Calculated properties

DD-PBE0 on HSE06 geometries run on Si-I, indium–gallium defect pair (In_Si–Ga_Si), charge -1, spin 1/2, about C3v symmetry, nucleus: Si with 4 Si at 2.35 to 2.36 Å, 3.65 Å from the atom with the most spin, mean of 3 alike finished: ∫(ρ↑ − ρ↓) dV over the atom's Voronoi cell = 0.032 electrons
HSE06 run on sinoite (Si2N2O), hydrogen–phosphorus defect pair (H_i–P_Si), charge -1, spin 1/2, about C1 symmetry, nucleus: Si with 3 N at 1.64 to 1.75 Å and 1 O at 1.65 Å, 4.1 Å from the atom with the most spin (remark: this charge is never the stable one) finished: ∫(ρ↑ − ρ↓) dV over the atom's Voronoi cell = 0.008 electrons, site-projected net spin of s character (PAW sphere) = 0.001 electrons, p contribution to the site's PAW-sphere spin magnetisation = 0.003 electrons, N_d↑ − N_d↓ in the atom's PAW sphere = 0.002 electrons
HSE06 run on monoclinic HfZrO4 (No. 7), germanium-for-hafnium substitution, polar orthorhombic phase, Hf and Zr in alternate (001) planes, charge +1, spin 1/2, about C1 symmetry, nucleus: Hf with 7 O at 2.01 to 2.60 Å, 2.6 Å from the atom with the most spin finished: ∫(ρ↑ − ρ↓) dV over the atom's Voronoi cell = -0.004 electrons, N_d↑ − N_d↓ in the atom's PAW sphere = -0.004 electrons
r²SCAN on HSE06 geometries run on monoclinic InGaZnO4 (No. 10), interstitial fluorine atom, Ga and Zn ordered in rows, charge +2, spin 3/2, about Cs symmetry, nucleus: F with 1 Ga at 1.92 Å and 2 Zn at 1.99 to 2.00 Å, part of the defect, 4.45 Å from the atom with the most spin finished: ∫(ρ↑ − ρ↓) dV over the atom's Voronoi cell = 0.038 electrons
PBEsol on HSE06 geometries run on anatase TiO2 (No. 141), copper-for-titanium substitution, charge 0, spin 3/2, about C2v symmetry, nucleus: Ti with 6 O at 1.81 to 2.10 Å, 3.15 Å from the atom with the most spin, mean of 2 alike (remark: a lower, rearranged state exists) finished: ∫(ρ↑ − ρ↓) dV over the atom's Voronoi cell = -0.020 electrons
DD-PBE0 on HSE06 geometries run on alpha-quartz SiO2 (P3221), Cr on Si's site, charge +1, spin 1/2, about C2 symmetry, nucleus: Cr with 4 O at 1.67 to 1.68 Å, part of the defect and with the most spin finished: ∫(ρ↑ − ρ↓) dV over the atom's Voronoi cell = 1.008 electrons
r²SCAN on HSE06 geometries run on 4H-SiC (No. 186), vacancy–phosphorus defect pair (V_C–P_C), 4H polytype, charge +2, spin 1/2, on the quasi-cubic site of C and the quasi-cubic site of C, about C1 symmetry, nucleus: Si with 3 C at 1.87 to 1.91 Å and 1 Si at 2.63 Å, 3.31 Å from the atom with the most spin finished: ∫(ρ↑ − ρ↓) dV over the atom's Voronoi cell = 0.074 electrons
HSE06 run on monoclinic HfO2, fluorine–fluorine defect pair (F_O–F_O), charge -1, spin 1/2, on the O site with 3 Hf at a mean 2.08 Å and the O site with 3 Hf at a mean 2.08 Å, about C1 symmetry, nucleus: Hf with 7 O at 2.07 to 2.24 Å, 3.34 Å from the atom with the most spin finished: ∫(ρ↑ − ρ↓) dV over the atom's Voronoi cell = 0.051 electrons, site-projected net spin of s character (PAW sphere) = 0.001 electrons, p contribution to the site's PAW-sphere spin magnetisation = 0.001 electrons, N_d↑ − N_d↓ in the atom's PAW sphere = 0.046 electrons
HSE06 run on 3C-GaP, vacancy–vacancy defect pair (V_P–V_Ga), charge +1, spin 1/2, about Cs symmetry, nucleus: Ga with 4 P at 2.31 to 2.41 Å, 4.48 Å from the atom with the most spin, mean of 2 alike finished: ∫(ρ↑ − ρ↓) dV over the atom's Voronoi cell = -0.001 electrons, site-projected net spin of s character (PAW sphere) = -0.001 electrons, p contribution to the site's PAW-sphere spin magnetisation = -0.001 electrons, N_d↑ − N_d↓ in the atom's PAW sphere = 0.001 electrons
DD-PBE0 on HSE06 geometries run on beta-Si3N4, oxygen–boron defect pair (O_N–B_Si), charge -1, spin 1/2, on the N site with 3 Si at a mean 1.74 Å, about C1 symmetry, nucleus: Si with 4 N at 1.71 to 1.74 Å, 4.56 Å from the atom with the most spin (remark: this charge is never the stable one) finished: ∫(ρ↑ − ρ↓) dV over the atom's Voronoi cell = 0.013 electrons
r²SCAN on HSE06 geometries run on wurtzite AlN (P63mc), vacancy of Al, charge -2, spin 1/2, about Cs symmetry, nucleus: Al with 4 N at 1.88 to 1.90 Å, 4.62 Å from the atom with the most spin, mean of 2 alike finished: ∫(ρ↑ − ρ↓) dV over the atom's Voronoi cell = 0.003 electrons
DD-PBE0 on HSE06 geometries run on zinc-blende SiGe (F-43m), interstitial C, an ordered alloy, charge -1, spin 1/2, about Cs symmetry, nucleus: Si with 4 Ge at 2.38 to 2.40 Å, 5.74 Å from the atom with the most spin, mean of 4 alike finished: ∫(ρ↑ − ρ↓) dV over the atom's Voronoi cell = 0.015 electrons
r²SCAN on HSE06 geometries run on monoclinic ZrO2 (P21/c), interstitial H, charge 0, spin 1/2, about C1 symmetry, nucleus: Zr with 7 O at 2.05 to 2.29 Å, 3.32 Å from the atom with the most spin (remark: this charge is never the stable one) finished: ∫(ρ↑ − ρ↓) dV over the atom's Voronoi cell = 0.053 electrons
r²SCAN on HSE06 geometries run on tetragonal HfSiO4 (No. 141), silicon vacancy, charge 0, spin 1, about C1 symmetry, nucleus: O with 1 Si at 1.63 Å and 2 Hf at 2.15 to 2.23 Å, 3.28 Å from the atom with the most spin (remark: a lower, rearranged state exists; the state is in doubt) finished: ∫(ρ↑ − ρ↓) dV over the atom's Voronoi cell = 0.016 electrons
PBEsol on HSE06 geometries run on wurtzite GaN (No. 186), interstitial tungsten atom, charge +3, spin 1/2, about Cs symmetry, nucleus: W with 5 N at 1.97 to 2.49 Å and 1 Ga at 2.40 Å, part of the defect and with the most spin finished: ∫(ρ↑ − ρ↓) dV over the atom's Voronoi cell = 0.742 electrons